Calculated properties

[PET-OMat-S (machine-learned potential)] ordered Ta0.625Nb0.375C (R-3m, rhombohedral): Hill-averaged shear modulus G_H = 174.2 GPa, Hill Young's modulus E_H = 438.4 GPa, elastic modulus C11 = 522.0 GPa, elastic modulus C12 = 174.6 GPa, elastic modulus C13 = 210.5 GPa, elastic modulus C33 = 486.4 GPa